wurtzite GaN (P63mc), Ca on Ga's site next to Sc on Ga's site, charge +1, spin 1, about Cs symmetry, nucleus: Ca with 5 N at 2.20 to 2.92 Å, part of the defect, 2.25 Å from the atom with the most spin
functional: HSE
remark: the isotropic part lacks core polarization
Ca-43 hyperfine principal value with the smallest modulus: -12.8 MHz
Ca-43 hyperfine principal value with the intermediate modulus: -18.9 MHz
largest principal ⁴³Ca hyperfine interaction constant by absolute value: -25.0 MHz